First-principles data

DLPNO-CCSD(T)/CBS//B3LYP-D4 plus ωB97M-V/SMD solvation predicts that the Cl2 + Si(OH)2(GeH3)2 reaction yielding SiCl(OH)2(GeH3) + GeH3Cl in water (in pure water, 1 M undissociated molecules, continuum solvation only) (remark: checked against only a few measurements) has a Gibbs free energy of reaction at 25 °C of -359.1 kJ/mol.
PBE0-D3(BJ)//ωB97X-D3(BJ) predicts that the gas-phase reaction e + LiBr → Li⁺ + Br + 2e (remark: not checked against measurements) has a thermochemical threshold at 0 K of 9.63 eV.
r2SCAN+rVV10 predicts that Ga/1T-PtS2 monolayer with one upper-face S monovacancy (one Ga atom, no substrate) (remark: not checked against measurements; a lower state that displaces an atom of the sheet isn't counted) has an E_b for penetration through the sheet, from the most stable site of 1.73 eV.
r2SCAN+rVV10 predicts that wurtzite-structure AlN containing 16.7 at.% calcium and 16.7 at.% silicon relative to total cations ((0001) layer biaxially strained by -1%, one Al32Ca8Si8N48 quasirandom cell, no configurational averaging) has a mean Bader charge on Al atoms of 2.49 e, a mean Bader charge on Ca atoms of 1.42 e, a mean Bader charge on Si atoms of 3.13 e and a mean Bader charge on N atoms of -2.42 e.